First-principles data

1. ZnO (hexagonal, P63mc) with 6.25% Sc occupancy on the Zn site (2.6×10²¹ cm⁻³), neutral dopants arranged periodically, fixed undoped r2SCAN cell, without spin-orbit interaction: r2SCAN (remark: not checked against measurements) zone-folding-corrected Fermi velocity ratio v_F(doped)/v_F(undoped band) 0.99, spectral weight of the unfolded band at the Fermi surface 96 %, scandium admixture in the band at the Fermi energy 2.4 %, host band weight on the substitution site before doping (at the Fermi surface) 2.6 %
2. InGaZnO4 (R3m) with Al on 6.25% of the Ga sites (7.7×10²⁰ cm⁻³), crystal with Ga and Zn in separate layers, periodic array of neutral dopants, at the undoped r2SCAN lattice, no spin-orbit coupling: r2SCAN (remark: not checked against measurements) zone-folding-corrected conduction-band group velocity relative to the undoped band's, at the Fermi level that one electron per dopant would give 0.99, unfolded conduction-band spectral weight at the Fermi level expected for one electron per dopant 100 %, Al character of the CB (at E_F for 1 e⁻ per dopant) 0.3 %, contribution of the replaced host atom to the conduction band before doping, at the Fermi level for one electron per dopant 1.0 %
3. 2H-phase MoTe2 (P63/mmc) with 12.5% substitution of Ta for Mo (dopant density 1.6×10²¹ cm⁻³), layered bulk, neutral dopants in a periodic supercell, undoped r2SCAN+rVV10 lattice parameters, without SOC: r2SCAN on r2SCAN+rVV10 geometries (remark: not checked against measurements; the band is ill-defined at some k-points) zone-folding-corrected Fermi velocity ratio v_F(doped)/v_F(undoped band) 0.94, spectral weight of the unfolded band at the Fermi surface 71 %, tantalum admixture in the band at the Fermi energy 11 %, host band weight on the substitution site before doping (at the Fermi surface) 10 %
4. cubic In2O3 (Ia-3) doped with 1.9×10²¹ cm⁻³ Y (6.25% of the In sites), neutral dopants periodically arranged on sites of symmetry 2 with 6-fold oxygen coordination, undoped lattice constants from r2SCAN, SOC omitted: HSE06 on r2SCAN geometries (remark: not checked against measurements; another form is close in energy, and other methods may prefer it) zone-folding-corrected conduction-band group velocity relative to the undoped band's, at the Fermi level that one electron per dopant would give 0.99, unfolded conduction-band spectral weight at the Fermi level expected for one electron per dopant 95 %, Y character of the CB (at E_F for 1 e⁻ per dopant) 1.3 %, contribution of the replaced host atom to the conduction band before doping, at the Fermi level for one electron per dopant 3.2 %
5. GaN (P63mc) with Si on 2.08% of the Ga sites (9.2×10²⁰ cm⁻³), periodic array of neutral dopants, at the undoped r2SCAN lattice, no spin-orbit coupling: TASK on r2SCAN geometries (remark: not checked against measurements) zone-folding-corrected Fermi velocity ratio v_F(doped)/v_F(undoped band) 0.99, spectral weight of the unfolded band at the Fermi surface 99 %, silicon admixture in the band at the Fermi energy 0.5 %, host band weight on the substitution site before doping (at the Fermi surface) 0.8 %
6. hexagonal GaN (P63mc) in which Te substitutes for 2.08% of the N (dopant concentration 9.2×10²⁰ cm⁻³), neutral dopants arranged periodically, fixed undoped r2SCAN cell, without spin-orbit interaction: LAK on r2SCAN geometries (remark: not checked against measurements) zone-folding-corrected Fermi velocity ratio v_F(doped)/v_F(undoped band) 0.97, spectral weight of the unfolded band at the Fermi surface 88 %, tellurium admixture in the band at the Fermi energy 0.6 %, host band weight on the substitution site before doping (at the Fermi surface) 1.3 %
7. β-Ga2O3 (C2/m) with 4.17% Ti occupancy of the Ga sublattice (N_Ti = 1.6×10²¹ cm⁻³), uncharged dopants in a regular array, each next to 6 oxygen atoms, r2SCAN lattice as before doping, mirror-only site symmetry, SOC ignored: HSE06 on r2SCAN geometries (remark: not checked against measurements) zone-folding-corrected conduction-band group velocity relative to the undoped band's, at the Fermi level that one electron per dopant would give 0.98, unfolded conduction-band spectral weight at the Fermi level expected for one electron per dopant 97 %, Ti character of the CB (at E_F for 1 e⁻ per dopant) 0.8 %, contribution of the replaced host atom to the conduction band before doping, at the Fermi level for one electron per dopant 2.1 %
8. Te-doped InAs (F-43m, 2.8×10²⁰ cm⁻³, 1.56% of As sites substituted), periodic impurity array (q = 0), undoped r2SCAN+rVV10 latt. params., w/o SOC: LAK on r2SCAN geometries (remark: not checked against measurements) zone-folding-corrected Fermi velocity ratio v_F(doped)/v_F(undoped band) 1, spectral weight of the unfolded band at the Fermi surface 99 %, tellurium admixture in the band at the Fermi energy 0.9 %, host band weight on the substitution site before doping (at the Fermi surface) 0.6 %